{"formula": "clean Y2O3(111) surface of the bixbyite phase", "case": "ligand transfer O* + COF2 → O-COF* + F*, which hands F to a top Y atom (originally bonded to 5 O), 1.94 nm² slab cell", "xc": "r2SCAN+rVV10", "remark": "not checked against measurements", "adsorption energy before reaction (negative if bound) [eV]": -2.30, "reaction energy (from the separated reactants to the product) [eV]": -2.96}
{"formula": "I atom transfer from adsorbed AlClI to the Al-terminated NiAl(100) surface, leaving AlCl*", "xc": "rev-vdW-DF2", "remark": "the saddle is mainly another motion than the bond's breaking", "Al-I distance in the transition state (breaking bond) [Å]": 2.90, "magnitude of the transition state's imaginary frequency (rigid slab) [cm-1]": 11, "net Bader charge on the adsorbate in the transition state [e]": -0.85, "zero-point correction to the forward barrier [eV]": 0.00}